DFT results

Calculations on MoCr4Pt in F-43m, No. 216 with DFT (r2SCAN) yield a field gradient Vzz (Mo) of -0.57 ×10²¹ V/m², a field gradient's asymmetry (Mo) of 0.00, a quadrupole coupling size (Mo) of 0.305 MHz, a highest NQR line (Mo) of 0.091 MHz, a field gradient Vzz (Cr) of -3.02 ×10²¹ V/m² and a field gradient's asymmetry (Cr) of 0.18.